With r2SCAN+rVV10, we obtain for a free-standing (100) film of 6 cation layers cut from polar orthorhombic (Pca21) HfO2 (polar axis c, 1×2 cell, bare, doped with 1 Al for Hf and 1 F for O per 51 Å² cell, dopants in the second cation layer) (remark: not checked against measurements; includes a lasting rearrangement of the host) a solution energy per Al, taking up corundum and HF and giving off monoclinic HfO2 and H2O of -0.650 eV per Al and an E_vac offset change vs. undoped film (dopant-side face − far face) of 0.40 eV.
With r2SCAN+rVV10, we obtain for free-standing TiO2 in the rutile structure (P42/mnm, (110) slab, thickness = 6 cation layers) (2×1 supercell, non-passivated, 1 Al_Ti and 1 F_O in each 38 Å² cell, dopants placed in the second cation layer) (remark: not checked against measurements) a solution energy (taking up corundum and HF and giving off rutile TiO2 and H2O) of -0.681 eV per Al and an E_vac offset change vs. undoped film (dopant-side face − far face) of -0.09 eV.
With PBEsol on r2SCAN+rVV10 geometries, we obtain for a slab model of the monoclinic ZrO2 (-111) surface (P21/c, free-standing, 6 cation layers) (with 2 H2O taken up on each face, doped with 1 Al for Zr and 1 interstitial H per 44 Å² cell, dopants in the outermost cation layer) (remark: not checked against measurements) an Al solution energy with α-Al2O3 and H2O as reactants and monoclinic ZrO2 as product of 0.096 eV per Al.